Crystal	Symmetry	System	Functional	Result
hcp Au	P63/mmc	-	optB88-vdW	minimum optical phonon frequency ω_min at the Γ point (imaginary modes negative) 33.31 1/cm
CuPt-ordered Ga2PAs	R3m	+1% uniaxial strain along [11-20]	MACE-MPA-0+D3(BJ) (machine-learned potential)	minimum optical phonon frequency ω_min at the Γ point (imaginary modes negative) 71.76 1/cm
ordered Ge0.5Si0.5C	P-6m2, no. 187	ε_[0001] = -1%, uniaxial	PBE+D3(BJ)	minimum optical phonon frequency ω_min at the Γ point (imaginary modes negative) 48.28 1/cm; average electronic part of the relative permittivity 9.357; n_avg (long-wavelength limit, mean over directions) 3.059
La1 Mg1 O4 Y1	I4mm, no. 107	-	MACE-MPA-0 (machine-learned potential)	minimum optical phonon frequency ω_min at the Γ point (imaginary modes negative) -98.88 1/cm
ordered HgS0.5Se0.5	P-4m2, no. 115	biaxially strained by +0.5% in the (001) plane	PBEsol+D3	minimum optical phonon frequency ω_min at the Γ point (imaginary modes negative) 20.13 1/cm
ordered Sn0.5Ge0.25Si0.25	P-4m2, no. 115	pressure: 6 GPa	DFT (PBEsol)	minimum optical phonon frequency ω_min at the Γ point (imaginary modes negative) 35.77 1/cm
ordered Ba0.5Ca0.5ZrO3	I-42m, no. 121	-	rigid-ion Morse (force field)	minimum optical phonon frequency ω_min at the Γ point (imaginary modes negative) -75.34 1/cm
ordered AlTe0.25Se0.25S0.5	P3m1, no. 156	-	rVV10	minimum optical phonon frequency ω_min at the Γ point (imaginary modes negative) 22.81 1/cm
GaN	P-6m2	-	optB88-vdW	minimum optical phonon frequency ω_min at the Γ point (imaginary modes negative) -82.09 1/cm
Co4 Mo1 Ti1	R-3m, no. 166	-	MACE-MPA-0 (machine-learned potential)	minimum optical phonon frequency ω_min at the Γ point (imaginary modes negative) 63.11 1/cm
N1 Ta1	P63/mmc, no. 194	-	optB88-vdW	minimum optical phonon frequency ω_min at the Γ point (imaginary modes negative) 142.5 1/cm
B2 ScRu	-	ε_[110] = +1.5%, uniaxial	DFT (PBEsol)	minimum optical phonon frequency ω_min at the Γ point (imaginary modes negative) 214.4 1/cm